Li₂MnTe₂ (Ibam, orthorhombic) was studied in r²SCAN+rVV10, where its calculated least direct gap equals 2.02 eV.

Li2OsO3 (C2/m) was studied in r²SCAN, where its calculated least direct gap equals 1.06 eV.